Task: estimate the DFT-PBEsol result for monoclinic SiGeP₂O [P2₁, #4].
Answer: orientationally averaged effective hole mass (harmonic average) 0.648 m_0

Q: What does DFT-PBEsol give for monoclinic Sn₅Ge₇ [C2, #5]?
A: The volume is 24 Å³ per atom.